hexagonal BN [P$\bar{6}$m2, #187], ε_[1$\bar{1}$00] = -3%, uniaxial by r2SCAN+rVV10 → total energy per atom referenced to zero strain 22.68 meV/atom, uniaxial stress σ (positive in tension) -27.79 GPa
TaAu2 [I4/mmm] by r²SCAN → ΔH$_{f}$ 0.04 eV atom⁻¹
rhombohedral Mg$_{5}$S$_{2}$Se$_{2}$Te [R3m, #160] by vdW-DF-C09 → ΔH$_{f}$ -1.28 eV atom⁻¹
AuAg2Zn [P4/mmm], on the lattice of AuCu2Zn by GGA-PBEsol → phonon-limited in-plane resistivity ρ$_{ab}$ at 300 K 3.029 μΩ-cm, ρ$_{ph}$(300 K) along c 3.894 μΩ-cm, electron-phonon coupling parameter 0.189, average distance an electron travels between collisions at 300 K 27.11 nm
orthorhombic La$_{4}$Ga$_{2}$Al$_{4}$SnGe [Imm2, #44] by LDA → volume 23.5 Å3/atom
Sc2PdAg [P4/mmm] by MACE-MPA-0 (machine-learned potential) → ΔH$_{f}$ -0.59 eV atom⁻¹
trigonal FeTaCSe$_{2}$ [P3m1, #156] by sX-LDA → volume 15.5 Å3/atom
hexagonal Sc$_{2}$PBi [P6$_{3}$/mmc, #194], under 1.5 GPa pressure by HSE → volume 22.1 Å3/atom
tetragonal AgNbO$_{3}$ [P4mm, #99] by LDA → calculated band gap 1.43 eV; vs experiment: AgNbO3 (phase not stated): band gap = 2.86 eV
tetragonal TiNbAl$_{2}$ [P4/mmm, #123] by GGA-PBEsol → ΔH$_{f}$ -0.38 eV atom⁻¹
NiCuTe [F-43m], -3% biaxial strain in the (001) plane, other dimensions held by GGA-PBEsol → lowest zone-centre optic mode frequency (negative when imaginary) 140.8 cm-1
Hg3Zn2Se2Te3 [Imm2] by GGA-PBEsol (remark: without LO-TO splitting) → ω$_{max}$(Γ) 190 cm-1
triclinic SnZrI$_{4}$Cl$_{2}$ [P$\bar{1}$, #2] by HSE → m$_{e}$* 0.39 m_e
tetragonal Ni$_{2}$CuIn [I4/mmm, #139] by PET-OMat-S (machine-learned potential) → lowest zone-centre optic mode frequency (negative when imaginary) 144.0 cm-1
trigonal WMo$_{3}$SSe$_{7}$ [P3m1, #156] by PET-OMAD-S+D3(BJ) (machine-learned potential) → lowest zone-centre optic mode frequency (negative when imaginary) 22.77 cm-1
monoclinic LiN$_{3}$ [C2/m, #12] by HISS → calculated band gap 5.45 eV